Computed values

crystal & space group & system & theory & remark & result \\
\hline
Li₂NbVTe₄ & P6̄m2, No. 187 & - & DFT (PBEsol) & - & hole mass (harmonic mean over directions) 1.244 m_e; shear modulus (Hill average) 35.96 GPa; Young's modulus (Hill average) 88.50 GPa; elastic constant C11 113.9 GPa; elastic constant C12 30.07 GPa \\
C10H22 & P-1 & - & HSE06+D3 & doubtful & hole mass (harmonic mean over directions) 1.554 m_e \\
PbSnS₂ & Amm2, No. 38 & +0.5% isotropic strain within the (001) plane & hybrid DFT (HSE06) & doubtful & hole mass (harmonic mean over directions) 0.215 m_e \\
ordered AlTe₀.₅Se₀.₅ & P6̄m2, No. 187 & - & PBEsol+D3 & - & hole mass (harmonic mean over directions) 0.351 m_e \\